Computed values

Formula & Space group & Case & Method & Np↑ − Np↓ in the atom's PAW sphere [electrons] \\
\hline
baddeleyite-type HfO2 & - & Sn-on-Hf substitution, charge +1, spin 1/2, about C1 symmetry, nucleus: O with 3 Hf at 2.04 to 2.20 Å, 2.65 Å from the atom with the most spin & HSE & 0.076 \\
α-quartz SiO2 & P3221 & interstitial N, charge 0, spin 1/2, about C1 symmetry, nucleus: O with 1 N at 1.31 Å, part of the defect and with the most spin & HSE & 0.481 \\